First-principles data

According to r2SCAN (our DFT code, on a learned potential's structure), the Mo Σ5(310) grain boundary with C at interstitial site 1 has an area-specific resistance of 1.683 fΩ m².

According to HSE06 (our DFT code, on a learned potential's structure, coarse mesh), a (11-24) GB in Ru with C inserted in interstice 2 has an E_seg per defect of -1.32 eV.

At the the mean of r2SCAN and BEEF-vdW level, oxygen on the (0001) face of osmium after a 3-langmuir dose of O2 at 300 K shows an adsorption energy of the last O atoms added of -2.06 eV and an average adsorption energy per O atom of -2.38 eV.

At the r2SCAN (VASP, on a learned potential's structure, cutoff ev: 450, mesh ang: 45, semicore: True) level, the Ru bicrystal boundary on (10-12) shows a grain boundary energy of 1.002 J m⁻².

According to r2SCAN (our DFT code, on a learned potential's structure, grain ang: 15, mesh ang: 24, relaxed ang: 10), a Σ11(113) iridium grain boundary containing an interstitial oxygen impurity at site 1 has an E_seg per defect of -1.68 eV and a grain boundary energy of -1.56 J m⁻².

At the LDA (CP2K, unrelaxed, basis: double-ζ polarised, grid ry: 600, mesh ang: 28, transmission mesh ang: 130) level, the (210) symmetrical tilt boundary (Σ = 5) in molybdenum shows an area-specific resistance of 0.852 fΩ m².

According to LDA (CP2K, on a learned potential's structure), the Ir Σ5(310) grain boundary with C at interstitial site 1 has an area-specific resistance of 0.824 fΩ m².

According to r2SCAN (our DFT code, free layers: 2, k points: 12, layers: 6), adsorbed oxygen on a single-layer Co skin on Rh(111) (slab strained by -4%) (remark: may be unconverged) has a ΔWF at 1/4 ML coverage of 0.42 eV.

According to r2SCAN (VASP, on a learned potential's structure, cutoff ev: 450, mesh ang: 32), a Σ = 17 (223) CSL boundary in copper whose large-volume site is occupied by a substitutional sulfur impurity has an E_seg per defect of -0.25 eV.

At the PET-MAD (a learned potential, free layers: 4, layers: 8) level, adsorbed oxygen on a single-layer Al skin on Nb(110) (slab strained by -3%) shows an energy of adsorption of oxygen at 1/4 ML surface coverage of -5.49 eV, a differential O adsorption energy from 1/4 to 1/2 ML of -5.44 eV, a differential adsorption energy of oxygen on going from 1/2 to 1 monolayer of -6.07 eV and a ν(O–surface) at 1/4 ML coverage of 357 cm-1.

At the r²SCAN level, Al_Si at the a-Ti0.50(Si,Ge)0.50/Si0.5Ge0.5 contact (sample 2, plane 2, site 2, neighbors: 1 Ti, 2 Ge, 2 Si) shows a ΔV (doped − undoped) of -3.21 Å3, an energy remaining after the dopant is removed of 0.0024 eV and a magnitude of the residual volume change after removing the dopant of 1.1 Å3.

According to r²SCAN, substitutional Se on Si site 1 (1 Ge and 3 Si neighbors) in layer 2 of the a-Ti0.33(Si,Ge)0.67/Si0.5Ge0.5 interface (sample 4) has a ΔV (doped − undoped) of 11.5 Å3, an energy remaining after the dopant is removed of 0.00095 eV and a magnitude of the residual volume change after removing the dopant of 0.13 Å3.

According to HSE06+SOC, interstitial As in the amorphous film of an a-Ti0.50(Si,Ge)0.50/Si0.5Ge0.5 contact (site 1, 1 Ti, 4 Ge and 4 Si neighbors, sample 3) has a dopant segregation energy referenced to the bulk of -0.95 eV and a ΔΦ_Bn of 0.052 eV.

At the r2SCAN (VASP) level, O2 on 1/2 ML O/Pd(111) shows an O2 dissociation barrier of 1.75 eV, an adsorption energy of dissociatively adsorbed O2 of 0.41 eV and a work function of the surface without the incoming O2 of 6.28 eV.

At the r2SCAN (VASP, unrelaxed, k points: 4) level, P for Si in plane 3 (site 4, with 4 Si as neighbours) at a contact of amorphous Ti0.50Si0.50 on Si, sample 14 shows a dopant segregation energy referenced to the bulk of -0.61 eV and a ΔΦ_Bn of -0.252 eV.

According to r²SCAN, a Σ = 5 (310) coincidence-site-lattice boundary in Mo with S occupying interstitial void 3 in a 2-fold cell has an E_seg per defect of -2.85 eV, a grain boundary energy of 0.39 J m⁻², a grain boundary excess volume of 0.561 Å and an area-specific resistance of 0.896 fΩ m².

At the a tunnelling model on HSE06+SOC level, P in a void of the film (site 2, with 1 Ni and 6 Si as neighbours) at a contact of amorphous Ni0.50Si0.50 on Si, sample 3 shows a log₁₀ of the contact resistance-area product in Ω·cm² of -8.82.

At the LDA (Quantum ESPRESSO, on a learned potential's structure, mesh ang: 32) level, the Ru (10-13) grain boundary with substitutional S at the loose site shows an E_seg per defect of -0.72 eV and a grain boundary energy of 0.35 J m⁻².

According to HSE06 (VASP, unrelaxed), B substituting for Si in plane 2 (site 1, 4 Si neighbors) at the a-Ti0.50Si0.50/Si interface, sample 22 has a dopant segregation energy referenced to the bulk of -0.69 eV and a ΔΦ_Bn of 0.579 eV.

According to HSE06 (our DFT code, on a learned potential's structure, mesh ang: 24), W Σ3(112) with N_i at GB site 1 has an E_seg per defect of -1.91 eV and a grain boundary energy of -1.51 J m⁻².

According to r²SCAN, a Σ7 (123) CSL boundary in rhodium with solute O in interstitial void 2 has an E_seg per defect of -0.94 eV, a grain boundary energy of 0.81 J m⁻², a grain boundary excess volume of 0.552 Å and an area-specific resistance of 0.481 fΩ m².

According to the mean of r2SCAN and BEEF-vdW, O_ads on Ru(0001) covered with one monolayer of Rh has an energy of adsorption of oxygen at 1/4 ML surface coverage of -1.86 eV, a differential O adsorption energy from 1/4 to 1/2 ML of -1.23 eV, a differential adsorption energy of oxygen on going from 1/2 to 1 monolayer of -0.48 eV, a ΔWF at 1/4 ML coverage of 0.64 eV, a ν(O–surface) at 1/4 ML coverage of 466 cm-1 and a swap energy of the two topmost layers of the oxygen-covered surface of -0.065 eV/atom.

According to HSE06+SOC, substitutional Sb on Si site 2 (2 Ti and 2 Si neighbors) in layer 1 of the a-Ti0.50Si0.50/Si interface (sample 10) has a dopant segregation energy referenced to the bulk of -1.40 eV and a ΔΦ_Bn of -0.114 eV.

According to HSE06 (VASP), oxygen on a monolayer of Cu on Rh on Ru(0001) at +3% strain has a differential adsorption energy of oxygen on going from 1/2 to 1 monolayer of 0.8 eV.

According to the mean of r2SCAN and BEEF-vdW, chemisorbed oxygen on Au(111) has an energy of adsorption of oxygen at 1/4 ML surface coverage of -0.05 eV, a ΔWF at 1/4 ML coverage of 0.66 eV, a ν(O–surface) at 1/4 ML coverage of 366 cm-1 and a swap energy of the two topmost layers of the oxygen-covered surface of 0.00 eV/atom.

At the HSE06 (VASP, on a learned potential's structure, mesh: 2) level, B hopping along Si²⁺-O-Si³⁺ at a Si(001)/SiO2 interface, model B (across 19: Si-O-Si 148°) at -1.2% strain shows an E_final − E_initial for the jump of 0.500 eV.

According to the mean of r2SCAN and BEEF-vdW, oxygen on a monolayer of Fe on Co(0001) at +5% strain has an energy of adsorption of oxygen at 1/4 ML surface coverage of -3.83 eV and a swap energy of the two topmost layers of the oxygen-covered surface of 0.20 eV/atom.

At the r²SCAN level, the Ru (10-15) grain boundary (structure 2) with O at interstitial site 2 shows an E_seg per defect of -2.11 eV and a grain boundary excess volume of 0.429 Å.

At the r2SCAN (our DFT code, free layers: 2, k points: 12, layers: 4) level, O* on the Tc monolayer of Tc/Ir/W(110) with -3% applied strain shows an energy of adsorption of oxygen at 1/4 ML surface coverage of -6.32 eV.

According to the mean of r2SCAN and BEEF-vdW, oxygen on a monolayer of Re on Re on Ag(111) at -2% strain has an energy of adsorption of oxygen at 1/4 ML surface coverage of -3.70 eV and a swap energy of the two topmost layers of the oxygen-covered surface of 0.00 eV/atom.

At the a tunnelling model on HSE06+SOC level, substitutional Ga on Si site 3 (4 Ti and 2 Si neighbors) in layer 1 of the a-Ti0.50Si0.50/Si interface (sample 6) shows a log₁₀ of the contact resistance-area product in Ω·cm² of -8.33.

At the r2SCAN (VASP, free layers: 2, k points: 12, layers: 4) level, the O/Fe(1 ML)/Tc/Fe(110) system subjected to +3% strain shows an energy of adsorption of oxygen at 1/4 ML surface coverage of -3.69 eV and a ν(O–surface) at 1/4 ML coverage of 484 cm-1.